Task: estimate the r²SCAN result for polar orthorhombic (Pca21) Hf₀.₅Zr₀.₅O₂ with Y on 12.5% of the cation sites and compensating vacancies on 3.12% of the O sites (epitaxially strained to the (111) plane of the polar phase at 0% biaxial strain, in its own lowest-energy orientation, single Hf₁₄Zr₁₄Y₄O₆₂ SQS) (remark: not checked against measurements).
Answer: shortest edge of the pseudocubic cell 5.099 Å, middle edge of the pseudocubic cell 5.147 Å and longest edge of the pseudocubic cell 5.264 Å

Task: estimate the r²SCAN result for a complex of Ge on the Y site and N on the O site in cubic Y₂O₃ in Ia3̄ (lowest-energy configuration for each charge state) (remark: not checked against measurements).
Answer: relaxation volume (charge 0) -9.3 Å³, slope of the formation energy with tensile biaxial strain in the (001) plane (charge 0, minimum over orientations) 51 meV/%, slope of the formation energy with tensile biaxial strain in the (001) plane (charge 0, maximum over orientations) 106 meV/%, slope of the formation energy with tensile strain under uniaxial stress along [110] (charge 0, minimum over orientations) -5 meV/% and slope of the formation energy with tensile strain under uniaxial stress along [110] (charge 0, maximum over orientations) 46 meV/%